Calculated properties

A neutral Nb vacancy in Hf3Zr3Nb2N8 in C2/m (48-atom cell, from the pure elements) was studied in DFT (PBEsol) (remark: doubtful: it relaxed to a cell whose proportions differ from the given one's by over 8%), where its formation energy equals 1.2 eV.
A neutral Sn vacancy in Sr3RhIn3Sn2 in P31m (27-atom cell, from the pure elements) was studied in HSE06 hybrid DFT (remark: doubtful: it includes the strain energy of another functional's geometry), where its formation energy equals 0.9 eV.
A neutral silicon-on-manganese antisite (site 2 of 4) in Mn$_{13}$Si$_{3}$ in Pm-3m (32-atom simulation cell, Si-rich chemical potentials) was studied in DFT (PBEsol), where its formation energy equals -2.0 eV.
A neutral copper-on-silicon antisite (next to 2 Cu, 4 Hf, 1 Si and 2 Ti) in Hf$_{2}$TiCu$_{4}$Si$_{4}$ in C2/m (relative to the pure elements, supercell of 33 atoms) was studied in r2SCAN+rVV10 (remark: doubtful: it includes the strain energy of another functional's geometry), where its formation energy equals 1.0 eV.
Within HSE06 hybrid DFT, the neutral yttrium vacancy in YVOSe$_{2}$ in C2/m (relative to the pure elements, supercell of 30 atoms) (remark: doubtful: it includes the strain energy of another functional's geometry) is found to have a formation energy of 7.6 eV.
Within DFT-LDA, a neutral hafnium-on-copper antisite (site 3 of 5) in YHfCu$_{10}$ in Pmmm (relative to the pure elements, supercell of 24 atoms) (remark: doubtful: it includes the strain energy of another functional's geometry) is found to have a formation energy of 0.3 eV.
A neutral niobium-on-ruthenium antisite in RuNbO$_{4}$ in R-3m (relative to the pure elements, supercell of 24 atoms) was studied in r2SCAN meta-GGA, where its formation energy equals -5.0 eV.
Within MS-B86bl, a neutral Ag-on-Sc antisite (8-fold site) in Sc4PdAg3 in P4/mmm (32-atom cell, from the pure elements) (remark: doubtful: it includes the strain energy of another functional's geometry) is found to have a formation energy of 0.8 eV.
A neutral copper-on-rhodium antisite in MgRhCu$_{2}$ in P4/mmm (relative to the pure elements, supercell of 32 atoms) was studied in DFT (PBEsol), where its formation energy equals 0.2 eV.
The neutral tungsten vacancy in WFePd$_{6}$ in P4/mmm (relative to the pure elements, supercell of 32 atoms) was studied in r2SCAN meta-GGA (remark: doubtful: the run may have ended in a false, metastable or unconverged electronic or spin state), where its formation energy equals -0.6 eV.
Within HSE06 hybrid DFT, a neutral helium interstitial in strontium oxychloride (Sr$_{4}$OCl$_{6}$) in P6$_{3}$mc (relative to the pure elements, supercell of 44 atoms) is found to have a formation energy of 0.2 eV.
Within r2SCAN meta-GGA, a neutral Pd vacancy (site 1 of 4) in Pd7In3 in C2/m (30-atom cell, Pd-rich) is found to have a formation energy of 1.2 eV.
Within r2SCAN+D3(BJ)-ATM, the neutral arsenic vacancy in Nb$_{4}$AsP$_{3}$ in Pc (relative to the pure elements, supercell of 32 atoms) is found to have a formation energy of 4.0 eV.
Within r2SCAN meta-GGA, the neutral niobium vacancy in Nb$_{3}$Mo$_{13}$ in Pm-3m (32-atom simulation cell, Mo-rich chemical potentials) is found to have a formation energy of 3.7 eV.
The neutral arsenic vacancy (site 1 of 3) in Ga$_{6}$AlAs$_{7}$ in R3 (relative to the pure elements, supercell of 42 atoms) was studied in MACE-MPA-0 (machine-learned potential), where its formation energy equals 2.7 eV.
A neutral Sc vacancy (site 2 of 4) in YScN2 in Pmm2 (32-atom cell, from the pure elements) was studied in mBEEF (remark: doubtful: it includes the strain energy of another functional's geometry), where its formation energy equals 9.3 eV.
A neutral barium self-interstitial in Ba$_{2}$CdSb$_{2}$ in Cmc2$_{1}$ (relative to the pure elements, supercell of 30 atoms) was studied in DFT (PBEsol), where its formation energy equals 0.8 eV.
The neutral potassium vacancy (10-fold site) in K$_{2}$As$_{3}$ in Fmmm (30-atom simulation cell, K-rich chemical potentials) was studied in DFT (PBEsol), where its formation energy equals 2.0 eV.
Va_Ag^0 (site 1 of 2) in Ag2MnAlS4 in I-4 (relative to the pure elements, supercell of 32 atoms) was studied in MACE-MPA-0 (machine-learned potential), where its formation energy equals 0.8 eV.
A neutral Pb-on-Se antisite (site 2 of 5) in Pb2Sn4Se5Te in P3m1 (36-atom cell, from the pure elements) was studied in AM05 (remark: doubtful: it includes the strain energy of another functional's geometry), where its formation energy equals 2.3 eV.
Within PET-OMat-S (machine-learned potential), a neutral C interstitial in Au6InSn3 in Cmc21 (40-atom cell, from the pure elements) is found to have a formation energy of 3.4 eV.
Within r2SCAN+D3(BJ)-ATM, a neutral Sc vacancy (site 3 of 3) in Y2Sc3InN6 in C2 (36-atom cell, from the pure elements) is found to have a formation energy of 9.9 eV.
Within DFT (PBEsol), the neutral copper vacancy in PtCu$_{2}$Al in P4/mmm (relative to the pure elements, supercell of 32 atoms) is found to have a formation energy of 1.0 eV.
A neutral boron interstitial in Hf$_{2}$Ta$_{3}$VC$_{6}$ in C2/m (relative to the pure elements, supercell of 36 atoms) was studied in SOGGA (remark: doubtful: it includes the strain energy of another functional's geometry), where its formation energy equals 1.9 eV.